Calculated properties

We ran r²SCAN+rVV10 on Ge2H12Ga2N2 (P21/c) and found that its mean distance between the gallium site and the 2 closest atoms is 1.562 Å.